Within DFT-PBEsol, monoclinic ZrO2 (space group P21/c) with cerium at a cation fraction of 12.5% filling one adjacent cation plane after another, the planes being normal to the polar phase's a axis (fully relaxed Zr28Ce4O64 supercell) is found to have a shortest edge of the pseudocubic cell of 5.186 Å, a middle edge of the pseudocubic cell of 5.245 Å and a longest edge of the pseudocubic cell of 5.334 Å.

Within DFT-PBEsol, ZrO2:Ti (Pca2₁, Ti on 6.25% of cation sites) (Zr30Ti2O64 SQS supercell, one configuration, matched to the polar phase's (001) plane at -3% biaxial strain, own lowest-energy orientation) (remark: not checked against measurements) is found to have a shortest edge of the pseudocubic cell of 4.879 Å, a middle edge of the pseudocubic cell of 5.091 Å and a longest edge of the pseudocubic cell of 5.300 Å.

Within DFT-r2SCAN, Sc-doped t-Hf0.5Zr0.5O2 (P42/nmc) with 6.25% cation substitution, 1.56% charge-compensating and 3.12% uncompensated O vacancies per O site (no applied stress, one SQS realization with cell contents Hf15Zr15Sc2O61) (remark: not checked against measurements; the tetragonal cell is distorted, and is tetragonal only on average) is found to have a shortest edge of the pseudocubic cell of 5.077 Å, a middle edge of the pseudocubic cell of 5.081 Å and a longest edge of the pseudocubic cell of 5.187 Å.

Within DFT-r2SCAN, tetragonal (P42/nmc) ZrO2 with La on 6.25% of the cation sites, Al on 6.25% of the cation sites and compensating vacancies on 3.12% of the O sites (stress-free, one quasi-random Zr28La2Al2O62 cell) (remark: not checked against measurements; the tetragonal cell is distorted, and is tetragonal only on average) is found to have a shortest edge of the pseudocubic cell of 5.125 Å, a middle edge of the pseudocubic cell of 5.132 Å and a longest edge of the pseudocubic cell of 5.196 Å.

Within DFT-PBEsol, HfO2:Al (monoclinic P21/c, Al = 6.25% of cations, compensating V_O = 1.56% of O sites, adjacent cation planes ⊥ polar-phase b filled sequentially with Al) (fully relaxed Hf30Al2O63 supercell) (remark: not checked against measurements) is found to have a shortest edge of the pseudocubic cell of 5.082 Å, a middle edge of the pseudocubic cell of 5.149 Å and a longest edge of the pseudocubic cell of 5.274 Å.

Te-doped antipolar orthorhombic Pbca Hf0.5Zr0.5O2 with 12.5% of the cation sites occupied by Te (no applied stress, one SQS realization with cell contents Hf14Zr14Te4O64) was studied in r2SCAN+rVV10 (remark: not checked against measurements), where its shortest edge of the pseudocubic cell equals 5.056 Å, its middle edge of the pseudocubic cell equals 5.099 Å and its longest edge of the pseudocubic cell equals 5.278 Å.

non-polar orthorhombic (Pbcn) HfO2 with Sc on 3.12% of the cation sites and Nb on 3.12% of the cation sites (stress-free, one quasi-random Hf30ScNbO64 cell) was studied in DFT (LDA) (remark: not checked against measurements), where its shortest edge of the pseudocubic cell equals 4.874 Å, its middle edge of the pseudocubic cell equals 5.143 Å and its longest edge of the pseudocubic cell equals 5.644 Å.

Within r2SCAN+rVV10, Ca-doped tetragonal (P42/nmc) HfO2 with Ca on 6.25% of cation sites and compensating vacancies on 3.12% of O sites (Hf30Ca2O62 SQS supercell, one configuration, matched to the polar phase's (001) plane at -2% biaxial strain, own lowest-energy orientation) (remark: not checked against measurements; the tetragonal cell is distorted, and is tetragonal only on average) is found to have a shortest edge of the pseudocubic cell of 4.922 Å, a middle edge of the pseudocubic cell of 5.136 Å and a longest edge of the pseudocubic cell of 5.145 Å.